According to r2SCAN, Cs2AlF5 (P4/mmm, No. 123) has a lowest optical phonon at the zone centre (negative if imaginary) of 57.56 cm⁻¹. According to PBEsol, Pt6Zn2N (Fm-3m, No. 225) has a lowest optical phonon at the zone centre (negative if imaginary) of -25.79 cm⁻¹. According to PBEsol, CsRbSrS2O8 (R3m, No. 160) has a lowest optical phonon at the zone centre (negative if imaginary) of -55.78 cm⁻¹, a mean electronic relative permittivity of 2.690, a long-wavelength refractive index (mean over directions) of 1.640 and a birefringence (extraordinary less ordinary index) of -0.019. According to PET-OMat-S (machine-learned potential), BaSrSi (F-43m, No. 216) has a lowest optical phonon at the zone centre (negative if imaginary) of 96.66 cm⁻¹. According to LDA, ScAuPtZn (F-43m, No. 216) has a lowest optical phonon at the zone centre (negative if imaginary) of 87.56 cm⁻¹. At the r2SCAN level, MgPb5SSe5 (P2/m) (+1.5% biaxial strain in the (001) plane) shows a lowest optical phonon at the zone centre (negative if imaginary) of 15.05 cm⁻¹. At the MACE-MPA-0 (machine-learned potential) level, RuZnGaAl (F-43m) shows a lowest optical phonon at the zone centre (negative if imaginary) of 65.26 cm⁻¹. At the HSE06 level, Ta2NbIr (P4/mmm, No. 123) shows a lowest optical phonon at the zone centre (negative if imaginary) of 108.4 cm⁻¹. According to LDA, Mg2YAs2 (P-3m1, No. 164) has a lowest optical phonon at the zone centre (negative if imaginary) of 129.5 cm⁻¹. At the PET-OMat-S (machine-learned potential) level, La4Ga3Si5 (Cm, No. 8) (at the lattice parameters of Sc4Ga3Si5) shows a lowest optical phonon at the zone centre (negative if imaginary) of 15.90 cm⁻¹. At the PBEsol level, Zr2ZnIn (I4/mmm) shows a lowest optical phonon at the zone centre (negative if imaginary) of 132.3 cm⁻¹, a resistivity from phonons at 300 K (in the basal plane) of 17.84 μΩ cm, a resistivity from phonons at 300 K (along c) of 45.48 μΩ cm, an electron-phonon coupling constant λ of 0.405 and an electrons' mean free path at 300 K of 5.769 nm. According to r2SCAN+D3(BJ), γ-H4NBr (+1.5% strain along [100], no Poisson relaxation) has a lowest optical phonon at the zone centre (negative if imaginary) of 71.33 cm⁻¹. According to PBEsol, TiMnPb (P63/mmc) (remark: doubtful) has a lowest optical phonon at the zone centre (negative if imaginary) of 43.67 cm⁻¹. According to SevenNet-l3i5 (machine-learned potential), HfCuAl (P-6m2) has a lowest optical phonon at the zone centre (negative if imaginary) of 104.1 cm⁻¹. At the r2SCAN level, InAl3Sb4 (Cm, No. 8) shows a lowest optical phonon at the zone centre (negative if imaginary) of 43.03 cm⁻¹. According to r2SCAN, Cd3Zn2S5 (I-4m2, No. 119) has a lowest optical phonon at the zone centre (negative if imaginary) of 43.73 cm⁻¹, a mean lattice thermal conductivity at 300 K of 9.699 W/(m K), a lattice thermal conductivity across the c axis at 300 K of 10.73 W/(m K) and a mean lattice thermal conductivity at 300 K with a single isotope of each element of 10.16 W/(m K). According to PET-OMat-S (machine-learned potential), HfRu2In (Fm-3m) has a lowest optical phonon at the zone centre (negative if imaginary) of 138.8 cm⁻¹. At the r2SCAN level, Tl2HSeBr (P2_1/m, No. 11) shows a lowest optical phonon at the zone centre (negative if imaginary) of 20.63 cm⁻¹, a mean electronic relative permittivity of 6.021 and a long-wavelength refractive index (mean over directions) of 2.454. According to GFN1-xTB (tight binding), SiGe (P-6m2, No. 187) (+3.6% shear, axes [0001] and [11-20]) has a lowest optical phonon at the zone centre (negative if imaginary) of 49.69 cm⁻¹. At the r2SCAN level, wurtzite MgSe (P63mc) (-2.4% biaxial strain in the (10-10) plane) shows a lowest optical phonon at the zone centre (negative if imaginary) of 57.54 cm⁻¹, a mean lattice thermal conductivity at 300 K of 22.57 W/(m K), a lattice thermal conductivity across the c axis at 300 K of 21.53 W/(m K), a lattice thermal conductivity along the c axis at 300 K of 24.66 W/(m K) and a mean lattice thermal conductivity at 300 K with a single isotope of each element of 24.67 W/(m K). At the PBEsol level, Ge4RuP4 (P1) (+1.5% biaxial strain in the (001) plane) shows a lowest optical phonon at the zone centre (negative if imaginary) of 127.4 cm⁻¹. At the PET-OMat-S (machine-learned potential) level, LaCd5 (P6/mmm) shows a lowest optical phonon at the zone centre (negative if imaginary) of -30.41 cm⁻¹. At the PBEsol level, Ti6HfNb2In3 (Cmmm, No. 65) (-1.2% isotropic strain within the (001) plane) shows a lowest optical phonon at the zone centre (negative if imaginary) of 46.49 cm⁻¹. According to PBEsol+D4, Rb6OTe2 (P-3m1, No. 164) has a lowest optical phonon at the zone centre (negative if imaginary) of 26.33 cm⁻¹, a mean electronic relative permittivity of 4.236 and a long-wavelength refractive index (mean over directions) of 2.058. According to MACE-MPA-0 (machine-learned potential), LaCu2BiO2Se2 (P4mm, No. 99) (+1% isotropic strain within the (100) plane) has a lowest optical phonon at the zone centre (negative if imaginary) of 11.69 cm⁻¹. At the r2SCAN level, AgSbO2 (C2/c, No. 15) shows a lowest optical phonon at the zone centre (negative if imaginary) of 43.37 cm⁻¹, a mean electronic relative permittivity of 5.416 and a long-wavelength refractive index (mean over directions) of 2.327. At the PBE0 level, tetragonal zircon BiVO4 (I4_1/amd, No. 141) (+1.6% strain along [100], no Poisson relaxation) shows a lowest optical phonon at the zone centre (negative if imaginary) of -32.73 cm⁻¹. At the HSE06+D3 level, BeSe (P-3m1) shows a lowest optical phonon at the zone centre (negative if imaginary) of 95.01 cm⁻¹. According to SevenNet-l3i5 (machine-learned potential), CsLiSeO4 (F-43m, No. 216) has a lowest optical phonon at the zone centre (negative if imaginary) of -84.80 cm⁻¹. According to HISS, Ta2Si (I4/mcm) (+2.4% uniaxial strain along [100]) has a lowest optical phonon at the zone centre (negative if imaginary) of 120.5 cm⁻¹. According to optB88-vdW, NbSiBi (P4/nmm, No. 129) has a lowest optical phonon at the zone centre (negative if imaginary) of 73.73 cm⁻¹. At the PBEsol level, CdZn5S4Te2 (P3m1, No. 156) shows a lowest optical phonon at the zone centre (negative if imaginary) of 21.64 cm⁻¹.